| crystal | symmetry | system | functional | result |
|---|---|---|---|---|
| Ti4NbCN4 | R3m | - | r2SCAN | mass per unit volume 5.93 g cm⁻³; signed distance to the hull of all other phases (positive above) 41 meV/atom; energy of cohesion 6.83 eV per atom; density of states at the Fermi level 0.41 per eV per atom |
| Co₂AlGe₂ | P3m1 | - | r2SCAN+rVV10 | min. mode Gruneisen parameter at Γ (wavenumbers over 50 cm⁻¹) 1.26; Grüneisen parameter γ of the highest Γ-point mode 1.85; Raman pressure coefficient ∂ω/∂p (highest-frequency Raman line) 3.98 cm⁻¹ per GPa; pressure derivative of the highest zone-centre vibrational frequency 3.98 cm⁻¹ per GPa; highest zone-centre vibrational wavenumber excluding the longitudinal-optical (LO) shift 377 cm^-1; bulk modulus under hydrostatic pressure 175 GPa |
| CeZr₂GeO₈ | I-42m | (103)-oriented surface | r2SCAN | γ_surf 1.35 J/m^2 |
| HfTaW3Re | R3m | - | r2SCAN | volume per atom 17.5 A^3/atom |